1. rhombohedral ThSn₆Ru₄Te₆ (R-3, #148): DFT-PBEsol shear modulus μ 54 GPa, elastic modulus (E) 135 GPa
2. rhombohedral ordered In₁.₅Al₀.₅S₃ (R3, #146): DFT (r2SCAN) net spin moment 0.00 μ_B/atom
3. monoclinic BaBi₃O₄SeI (Pm, #6): Meep, on r²SCAN with the gap of HSE06 WGP extinction ratio at λ = 248 nm 54.8 dB, transmittance of the wire-grid polarizer at 248 nm 40 %
4. RbBa2GeO4F (I4/mcm), (110) surface: DFT (r2SCAN) surface energy per unit area 0.70 J m-2
5. rhombohedral ZnAlBiTe (R3m, #160), temperature: 300: Boltzmann equation in PET-MAD, on a structure that the potential relaxed and DFT didn't relative weight of the Wigner coherence term in κ_lat at 300 K (BTE with an ML interatomic potential) 0.37 %, four-phonon scattering fraction for heat-carrying phonons at 300 K (BTE, MLIP) 15.6 %, MLIP-BTE mean free path Λ50 at 50% thermal conductivity accumulation at 300 K 182.8 nm, κph(300 K) along a from Boltzmann transport with a machine-learned force field 13.05 W m⁻¹ K⁻¹, κph,b (300 K, MLIP + BTE) 13.05 W m⁻¹ K⁻¹, lattice thermal conductivity κL in the c direction at 300 K from the phonon BTE with a machine learning interatomic potential 12.39 W m⁻¹ K⁻¹
6. rhombohedral (NH₄)₂Pb₂BiTe₃F₃ (R3m, #160): optB86b-vdW density ρ 5.45 g/cm3, formation energy ΔEcp relative to the most competing phases 39 meV atom⁻¹
7. cubic LiNiGaAl (F-43m, #216): DFT (r2SCAN) net spin moment 0.00 μ_B/atom
8. Cu4GeO4 (P42/nmc): r²SCAN+U cell volume per atom 16.2 Å3/atom
9. tetragonal Ba₂SnSbO₆ (I4/mmm, #139): r²SCAN+rVV10 net spin moment 0.00 μ_B/atom
10. rhombohedral K₄ZnBi₂ (R-3m, #166): HSE06+D3 net spin moment 0.00 μ_B/atom
11. Na2PbNiO4 (P2/m): r²SCAN+U cell volume per atom 11.9 Å3/atom
12. triclinic Ba₃NbO₆ (P1, #1), start: r²SCAN: DFT (r²SCAN) band gap of the r2SCAN starting point for G0W0 1.13 eV
13. cubic CdIn₆As₄Se₄ (F-43m, #216), temperature: 300: Boltzmann equation in r²SCAN+rVV10 Tr(κL)/3 at 300 K from DFT (r2SCAN) and the Boltzmann transport equation 5.31 W m⁻¹ K⁻¹, lowest directional κL at 300 K (r2SCAN, phonon BTE) 5.31 W m⁻¹ K⁻¹, lattice thermal conductivity anisotropy ratio κ_max/κ_min at 300 K (BTE, r2SCAN) 1.00, r2SCAN Boltzmann-equation mean phonon linewidth relative to frequency at 300 K 1.16 %, relative coherence contribution to the lattice thermal conductivity at 300 K (BTE, r2SCAN) 2.68 %
14. monoclinic RuP₄: hybrid DFT (HSE06) theoretical Eg 1.49 eV [expt.: band gap 0.38 eV (r, CdP4 type, powder, 300 to 500 K, thermal gap, twice the resistivity activation energy, resistivity vs temperature)]
15. orthorhombic ZnSnN₂ (Pmc2₁, #26): r²SCAN+rVV10 net spin moment 0.00 μ_B/atom
16. monoclinic Cd₂GaF₇ (C2/m, #12): DFT (r2SCAN) cell volume per atom 12.4 Å3/atom